crystal	symmetry	case	theory	remark	result
Sn2Ge3SeTe4	R3m	-	rVV10	-	G_VRH 19.24 GPa; E_Hill 48.45 GPa; elastic stiffness constant C11 77.36 GPa; elastic stiffness constant C12 19.66 GPa; elastic stiffness constant C13 21.90 GPa
In2Al5As4P3	R3m	-	DFT-PBEsol	-	V/N 23.2 Å3/atom
ScAlGa	Cmcm	-	hybrid DFT (HSE06)	without LO-TO splitting	top zone-centre optical mode 334 cm⁻¹
BaIn2O4	P2_1/m	-	hybrid DFT (HSE06)	doubtful	direction-averaged hole mass mh (harmonic mean) 1.432 mₑ
CaV2O6	C2/m	-1% uniaxial strain along [001]	DFT-PBEsol	-	E(ε) − E(0) 0.432 meV atom⁻¹; σ (uniaxial, tension positive) -0.370 GPa
LaLu3O6	R3	-	DFT (r2SCAN)	-	static dielectric constant κ 17.2
Sr2Mg3AsP7	Cm	-	PET-OMAD-S (machine-learned potential)	-	E_form -0.61 eV atom⁻¹
ScInPbBr6	P312	-	OFR2	-	E_form -1.45 eV atom⁻¹
BaSrPb4As4	P2/m	-	optB88-vdW	-	E_form -0.64 eV atom⁻¹
LiScC	F-43m	+2% uniaxial strain along [111], other dimensions held	PBE0	-	calculated direct gap Eg,dir 2.337 eV
AgZn2AlS2O2	Fmm2	-	DFT (LDA)	-	E_form -1.32 eV atom⁻¹
Ti4MoCo5	P4/mmm	-	MS-B86bl	-	density of states N(E) averaged over approximately EF ± 0.2 eV 0.697 states/eV per atom; electron spin polarization in an energy window around EF 40.69 %; maximum local spin moment 1.223 Bohr magnetons